Calculated properties

[PBEsol+DMFT] tetragonal MnAl (space group P4/mmm, tetragonal): largest persistent d-electron local moment in the paramagnet = 2.258 Bohr magnetons, highest instantaneous on-site magnetic moment of the d electrons = 2.755 Bohr magnetons
[r2SCAN+rVV10] monoclinic TaSe3 (space group P2_1/m, monoclinic), Au on the Ta site (site 1 of 2), 1 in 12: DOS within ~0.4 eV of EF = 0.243 states/eV per atom
[DFT (PBEsol)] orthorhombic Zr4VC2N3 (space group Imm2, orthorhombic), neutral C-on-N antisite defect (site 3 of 3), 30-atom cell, from the pure elements: formation energy E_f = 1.93 eV
[DFT (r2SCAN)] hexagonal CaMg3 (space group P6_3/mmc, hexagonal), (10-11) facet, 3.9 Å film (remark: doubtful): DOS within ~0.2 eV of EF = 0.690 states/eV per atom
[HISS] rhombohedral CoNiSn4 (space group R-3m, rhombohedral), (11-20) facet, 8.7 Å film: theoretical bandgap energy = 0.00 eV
[DD-RSH-CAM] monoclinic Mg2CdZn3O6 (space group Pm, monoclinic), neutral native Cd interstitial, 24-atom cell (remark: doubtful): theoretical largest energy gap near the Fermi level = 2.063 eV
[OFR2] tetragonal Pt2CuZn (space group P4/mmm, tetragonal), neutral vacant Pt site, 32-atom cell: DOS within ~0.4 eV of EF = 0.555 states/eV per atom
[DFT (PBEsol)] TiCo6Sn6 (space group P6/mmm): volume = 15.3 A^3/atom
[DFT (PBEsol)] triclinic Cd3ZnS3Te (space group P1, triclinic), Ag on the Cd site (site 2 of 6), 1 in 12 (remark: doubtful): substitution energy E_sub = 1.14 eV
[optB88-vdW] orthorhombic Pd2Ge3 (space group Pnma, orthorhombic) (remark: doubtful: it includes the strain energy of another functional's geometry): formation energy per atom = -0.22 eV per atom
[DFT (r2SCAN)] monoclinic Ni3Si4 (space group C2/m, monoclinic), (0 0 1) facet, 13.5 Å film: average nearest-neighbor distance = 2.280 Å, z_max − z_min of the slab's atomic positions = 11.88 Å, closest atom–atom distance = 2.208 Å
[HSEsol] monoclinic Hg3S2Te (space group Cc, monoclinic), (0 1 0) facet, 6.5 Å film: theoretical bandgap energy = 1.62 eV
[DFT (LDA)] triclinic LiMgRh2Zn2 (space group P1, triclinic): DOS within ~0.4 eV of EF = 0.398 states/eV per atom
[hybrid DFT (HSE06)] trigonal Mg2CdZn5O8 (space group P3m1, trigonal), neutral Cd-on-Zn antisite defect (site 3 of 5), 64-atom cell: theoretical largest energy gap near the Fermi level = 1.575 eV, theoretical energy of the lowest unoccupied state relative to the highest occupied state = 1.575 eV
[DFT (r2SCAN)] InAl5As6 (space group R3), neutral Al vacancy (site 1 of 3), 24-atom cell: mean outward relaxation of the nearest neighbours around the defect = -0.152 Å, maximum displacement of a host atom from its unrelaxed position = 0.205 Å
[rMS-RPBEl] CoPd8 (space group I4/mmm): DOS within ~0.4 eV of EF = 1.116 states/eV per atom, spin polarisation in the vicinity of the Fermi level = -17.15 %, highest spin moment of any atom = 2.299 Bohr magnetons
[DFT (PBEsol)] α-AgGaO2, Sc on the Ga site, 1 in 7: substitution energy E_sub = -3.73 eV
[DD-PBE0] rhombohedral CsMnCl3 (space group R3m, rhombohedral): theoretical largest energy gap near the Fermi level = 5.970 eV, theoretical energy of the lowest unoccupied state relative to the highest occupied state = 5.970 eV, highest spin moment of any atom = 4.548 Bohr magnetons
[AM05] Hf2PdSi2 (space group C2/m), (100) surface, 17.9 Å film (remark: doubtful: it includes the strain energy of another functional's geometry): surface energy σ = 2.34 J/m^2
[SevenNet-l3i5 (machine-learned potential)] orthorhombic Ba2Au3Zn4Sn (space group C222, orthorhombic), neutral Sn-on-Au antisite defect (4-fold site), 30-atom cell, from the pure elements: formation energy E_f = 0.12 eV
[hybrid DFT (HSE06)] monoclinic Ti5FeN6 (space group C2/m, monoclinic), (0 1 0) facet, 13.4 Å film (remark: not the ground state): theoretical bandgap energy = 0.00 eV
[HSE12s] monoclinic Pd5Au (space group C2/m, monoclinic), (0 1 0) facet, 4.1 Å film (remark: doubtful: it includes the strain energy of another functional's geometry): surface energy σ = 1.39 J/m^2
[hybrid DFT (HSE06)] Nb2CoIrPb2 (space group P-4m2): transverse elastic wave velocity in the polycrystal = 2.303 km s⁻¹, Debye temperature ΘD from the average sound velocity = 287.1 K
[r2SCAN+rVV10] Hf2ZrTiTe8 (space group C2/m): formation energy per atom = -0.96 eV per atom
[DFT (PBEsol)] monoclinic Mg3HfTi2N6 (space group C2/m, monoclinic) (remark: doubtful): effective mass of electrons = 0.39 m0
[PBEsol+DMFT] rhombohedral Zr3O (space group R-3c, rhombohedral), Pd on the Zr site, 1 in 24: largest persistent d-electron local moment in the paramagnet = 0.031 Bohr magnetons, highest instantaneous on-site magnetic moment of the d electrons = 0.805 Bohr magnetons
[r2SCAN+rVV10] hexagonal TiSe2 (space group P6_3/mmc, hexagonal), two-dimensional structure, 1 layer (remark: doubtful): WF = 5.42 eV
[N12] tetragonal Hf2Fe2Zn (space group P4/mbm, tetragonal), neutral vacant Hf site, 30-atom cell: DOS within ~0.4 eV of EF = 1.080 states/eV per atom, spin polarisation in the vicinity of the Fermi level = -17.12 %, highest spin moment of any atom = 2.661 Bohr magnetons
[hybrid DFT (HSE06)] chalcopyrite ZnSnAs2, Cd on the Zn site, 1 in 8 (remark: doubtful: it includes the strain energy of another functional's geometry): substitution energy E_sub = 0.38 eV
[hybrid DFT (HSE06)] monoclinic NaH3N2C2O3 (space group P2_1/m, monoclinic), As on the O site (site 1 of 3), 1 in 12: substitution energy E_sub = 3.88 eV
[HSE06+D3(BJ)] H6Cd2SeSBr6 (space group P1) (remark: doubtful: it includes the strain energy of another functional's geometry): mixing enthalpy with respect to P1 H3CdSBr3 and P1 H3CdSeBr3 = 0.280 meV atom⁻¹
[SCAN+rVV10] Pt3Pd2Cu (space group P-3m1), (10-10) surface, 9.4 Å film: DOS within ~0.2 eV of EF = 1.434 states/eV per atom